Computed values

bare Ru(0001), surface Ru atom (bonded to 9 Ru, and to Cl and Al of the adsorbate; level with the adsorbate-free surface's top heavy atom) beside reacted AlMeCl2 (split into CH3AlCl (on Ru) and Cl (on Ru)), coverage 0.99 per nm² by r2SCAN+rVV10 (remark: other products may be lower) → shortest Ru–Ru bond length 2.59 Å, Ru-Ru bond length (max) 2.76 Å, Ru–Cl bond length to the adsorbate 2.47 Å, Ru–Al bond length to the adsorbate 2.88 Å
CsHgBr3 (space group Pm-3m), r2SCAN structure by HSE06 (remark: without dispersion, so weakly bound layers or chains may lie too far apart; its Fermi surface is small, so slight doping could change this greatly) → product of bulk resistivity and electron mean free path, ρ₀λ, for constant mean free path 312 ×10⁻¹⁶ Ω m²
hydrogen interstitial close to the amorphous HfO2/amorphous In3GaZn2O8 interface, 0.2 Å inside a-HfO2 from interface 1, coordinated by 1 O (q = +1) or by 1 In and 1 Zn (q = -1) by HSE06 (remark: one site in one model; one charge is only metastable; this method missed its lab check) → trap energy ET − EV for the +1/-1 transition, with respect to the a-In3GaZn2O8 valence band 2.91 eV, separation between the amorphous In3GaZn2O8 conduction-band edge and the +1/-1 trap level, EC − Et -0.64 eV, trap energy ET − EV for the +1/-1 transition, with respect to the a-HfO2 valence band 3.32 eV, separation between the amorphous HfO2 conduction-band edge and the +1/-1 trap level, EC − Et 2.23 eV
WF6/TiN(111) (Ti-terminated, clean), not dissociated, surface concentration 1.08E14 cm-2 by r2SCAN+rVV10 (remark: partly dissociated, with a bond stretched by over 18%; the slab's magnetism is unchecked; the slab's magnetism is probably much exaggerated; at best metastable, as a reacted form is lower in r2SCAN+rVV10) → min. d(F–Ti), adsorbate F to surface Ti 2.21 Å, largest change in W-F bond length on adsorption 0.392 Å
4H-SiC (space group P63mc), Li on C's site, 4H polytype, quasi-cubic (k) C site, charge +3, Li relaxed off the site, like an interstitial beside a vacancy, no free-carrier scattering, 1e20 defects/cm³ by PBEsol (partly with r2SCAN force constants) + T-matrix and Boltzmann transport (remark: the same calculation in r2SCAN missed its lab check on dopants that give free carriers; the defect's scattering is probably a little low; from a small supercell, whose images affect the defect strongly) → average inverse phonon lifetime due to defects at 2 THz 0.81 ns⁻¹, average inverse phonon lifetime due to defects at 3 THz 92 ns⁻¹, average inverse phonon lifetime due to defects at 4 THz 35 ns⁻¹, average inverse phonon lifetime due to defects at 6 THz 150 ns⁻¹, average inverse phonon lifetime due to defects at 8 THz 120 ns⁻¹, average inverse phonon lifetime due to defects at 12 THz 130 ns⁻¹
HfSiO4 (space group I41/amd), B on Si's site by DD-RSH-CAM (remark: this method missed its lab check) → ε(-/0) − Ev 2.51 eV, Ec − ε(-/0) 6.35 eV
diffusion of the Co self-interstitial along the Σ11 (113)[1-10] symmetric tilt grain boundary in fluorite CoSi2 by r2SCAN (remark: not checked against measurements) → migration energy along [1-10] 2.15 eV
V_N near the interfaces of Si3N4 on polar-terminated Al0.25Ga0.75N, N-face (000-1) Al0.25Ga0.75N/a-Si3N4 interface 2, site 4.0 Å into the Si3N4, bonded to 3 Si by r2SCAN (remark: one site in one model; the defect moves or rebonds away from this site; the same calculation in HSE06 missed its lab check) → defect effective U parameter centered on charge state 0 -1.08 eV
aqueous-phase Si–Ge bond scission in the SiGe model cluster Si(GeH3)(OH)2-GeH3 by H2O with the assistance of ethylenediamine (EDA), 3 additional explicit water molecules, 1 M etchant, associative mechanism by LC-ωPBE-D3(BJ)/SMD//B3LYP-D4 (remark: this method missed its lab check; the change with temperature is unreliable; ωB97M-V's barriers for Ge and SiGe are far above those from measured etch rates) → per-bond log10 TST rate (rate in s⁻¹) for 1 M etchant at T = 80 °C 4.9
amorphous In-Ga oxide (In:Ga = 3:1), O atom (bonded to 4 In; 2.58 Å from the defect) at interstitial H (charge -1; as a hydroxyl; nearest metals In at 2.5 Å, In at 2.7 Å, In at 2.7 Å, In at 2.7 Å and In at 2.8 Å) by r2SCAN (remark: not checked against measurements; a learned potential made the glass; it may ionize in a larger cell; metals trap two of the electrons, and in HSE06 such forms are almost never as stable as charge +1; without the cell's charged background, about 0.2 eV higher per unit of positive charge; with the core hole its sign may differ) → initial-state contribution to the O 1s binding energy shift from the average over O atoms in the defect-free film -0.06 eV, initial-state contribution to the O 1s binding energy shift, referenced to the same atom with no defect present 0.10 eV
NiSi (space group Pnma, no. 62), suspended (010)-oriented film, 0.67 nm in thickness,, 4 atomic layers thick, top surface covered by an ordered oxygen overlayer at 3.5 atoms nm⁻² by r2SCAN (remark: this method missed its lab check on elements' work functions) → average work function of the top and bottom surfaces 4.88 eV
Cu(111) (clean surface), reaction MoCl5 → MoCl4* + Cl* at a full inhibitor layer of butylphosphonic acid (bound by BuPO3H2 → PC4H10O3* + ½ H2; 5.4 per nm²), simulation cell cross-section 1.48 nm² by r2SCAN+rVV10 (remark: not checked against measurements; the inhibitors move aside, over an unknown barrier) → energy change of reaction from isolated reactants to adsorbed products 1.02 eV
amorphous Al2O3 surface with an OH density of 7.2 nm⁻², reaction [C6H6N]* + WCl5 → Cl* + [C6H6N]WCl4 at a full inhibitor layer of aniline (bound by aniline + OH* → C6H6N* + H2O; 4.5 per nm²), 1.11 nm² surface unit cell, gas-phase pressure of 10 Pa by transition-state theory on optB88-vdW//r2SCAN+rVV10 (remark: not checked against measurements; one patch of a glass that a learned potential made; the slab has a lower form; the top may be a constrained point on the way into the layer; with estimated vibrations) → log10 of net reaction events per site per second at 250 °C, disregarding competing reactions -21.4, log10 of net reaction events per site per second at 400 °C, disregarding competing reactions -16.9, log10 of net reaction events per site per second at 550 °C, disregarding competing reactions -14.0
rock salt Al0.83Sc0.17N with Ga on 33.3% of the cation sites, stress-free, one quasi-random Al24Ga16Sc8N48 cell by r2SCAN+rVV10 (remark: this method missed its lab check) → relative energy with respect to the wurtzite phase 386.7 meV per formula unit
complex of AlH2(CH3) with SiHCl2CH3 formed when AlH(CH3)2 and SiH2Cl2 exchange ligands in the gas phase, in the singlet electronic state by ωB97X-D3(BJ) → interatomic distance R(Al-C) for the bond cleaved during the reaction 3.72 Å, Mayer bond order for the aluminum–carbon bond that undergoes cleavage in the reaction 0.00, interatomic distance R(Si-H) for the bond cleaved during the reaction 2.86 Å, Mayer bond order for the silicon–hydrogen bond that undergoes cleavage in the reaction 0.05, Al–H separation for the bond created by the reaction 1.60 Å, MBO of the Al–H bond that forms in the reaction 0.89
polar orthorhombic (Pca21) Hf0.5Zr0.5O2 with Sc on 12.5% of the cation sites and Ta on 12.5% of the cation sites, stress-free, one quasi-random Hf12Zr12Sc4Ta4O64 cell by PBEsol (remark: not checked against measurements) → mean optical dielectric constant 5.43